DFT results

WC predicts that Na3As-type sodium antimonide (-0.75% equibiaxial strain in (0001)) (remark: without LO-TO splitting) has a highest optical phonon frequency at Γ of 206 cm^-1.
GGA-PBE gives RbCd2AsS in I-4m2, No. 119 (remark: without LO-TO splitting) a highest optical phonon frequency at Γ of 286 cm^-1.